Computed values

With DFT-r2SCAN, we obtain for CaHgO6Sn2 in Pmn21, #31 a net spin moment of 0.00 Bohr magnetons per atom. Calculations on Pt3Se6Sn2 in P3m1, #156 with DFT-HSE06 yield a net spin moment of 0.00 Bohr magnetons per atom. With r²SCAN+rVV10, we obtain for AgClI2 in Cm, #8 a calculated band gap of 0.82 eV. Calculations on BaS3 in P-421m with r²SCAN+rVV10 yield a ΔHf of -1.32 eV/atom. With PBE0, we obtain for KO5SiTa in Cm, #8 a calculated minimum direct band gap of 5.43 eV, a calculated band gap with SOC of 5.34 eV and a density of 4.88 g/cc. Calculations on Cl3Sc2Se3Y in Pmmn, #59 with r²SCAN+rVV10 yield a ΔHf of -2.26 eV/atom. Calculations on As2PdRb2Ti in P-4m2, #115 with r²SCAN+rVV10 yield a net spin moment of 0.00 Bohr magnetons per atom. Calculations on IrNaS2 in P-3m1, #164 with DFT-PBE yield a ΔHf of -0.70 eV/atom. Calculations on ClIrS in Pmmn, #59 with r²SCAN+rVV10 yield an electron density-of-states effective mass of 2.13 m_0, a lightest principal electron mass of 0.07 m_0, an electron effective mass in the heaviest direction of 15.81 m_0, a splitting between the lowest and next conduction bands at the conduction band minimum of 0.35 eV, a hole density-of-states effective mass of 0.46 m_0 and an effective hole mass mh* along the direction of smallest mass of 0.06 m_0. Calculations on H2RhY2 in I4/mmm, #139 with DFT-PBEsol yield a square-wire resistivity ρ (w = 8 nm, T = 300 K) of 19.4 uOhm cm. With DFT-HSE06, we obtain for Bi2O3Pb3 in P21/m, #11 a calculated band gap of 0.18 eV. With DFT-r2SCAN, we obtain for AsLaMgSb in P4/nmm, #129 a net spin moment of 0.00 Bohr magnetons per atom. Calculations on Cd2HgPoSe2 in Imm2, #44 with DFT-r2SCAN yield a density of 6.86 g/cc, an energy above the convex hull of competing phases of 56 meV atom⁻¹, a cohesion energy of 2.11 eV/atom and a density of states at the Fermi energy of 0.01 per eV per atom. Calculations on K2Se4W in Pnma, #62 with DFT-HSE06 yield a calculated band gap of 1.97 eV. With DFT-HSE06, we obtain for AlB2O12P3 in C2, #5 a calculated minimum direct band gap of 8.48 eV. With DFT-PBEsol, we obtain for AlRe2Ta in Fm-3m, #225 a phonon-limited resistivity along the most conductive direction at room temperature of 11.19 uOhm cm, an electrical resistivity anisotropy ratio (max/min) of 1.00, a resistivity due to phonon scattering at 77 K, calculated with Ziman's formula of 1.84 uOhm cm, a phonon-limited TCR at room temperature of 0.36 % per K, a Drude relaxation time at room temperature of 11.4 fs and a plasma frequency (PBEsol) of 6.20 eV.